Calculated properties

lammerite (Cu3(AsO4)2) in P21/c / r2SCAN+U / maximum spin moment within an atomic sphere 0.74 μB / avg. spin splitting (VBM − 1 eV to VBM) 0.016 eV / average spin splitting in the lowest 1 eV of unoccupied states 0.011 eV / energy of the lowest competing magnetic order relative to the lowest altermagnetic order 2.0 meV per magnetic atom
CoZr₂Si in Amm2 / r²SCAN / maximum spin moment within an atomic sphere 1.38 μB